{"compound": "ferroelectric Pca21-phase Hf₀.₅Zr₀.₅O₂ with uncompensated V_O (1.56% of O sites)", "system": "(001)-oriented film, ε = +2% (biaxial), one Hf₁₆Zr₁₆O₆₃ special quasirandom structure, monodomain, x1 along the long cell axis, x3 along P referenced to fluorite", "method": "GGA-PBEsol", "remark": "not checked against measurements", "substrate-clamped piezoelectric constant d33,f in the out-of-plane direction [pm/V]": -6.91}
{"compound": "polar Pca2₁ ZrO₂ containing Ca on 3.12% of cation sites together with compensating O-site vacancies on 1.56% of O sites", "system": "(001)-oriented film, ε = +3% (biaxial), one Zr₃₁CaO₆₃ special quasirandom structure, monodomain, x1 along the long cell axis, x3 along P referenced to fluorite", "method": "LDA", "remark": "not checked against measurements", "substrate-clamped piezoelectric constant d33,f in the out-of-plane direction [pm/V]": -7.76}